First-principles data

tetragonal La3In4Ge (space group #140) by PET-OMAD-S (machine-learned potential) -> formation energy -0.6 eV per atom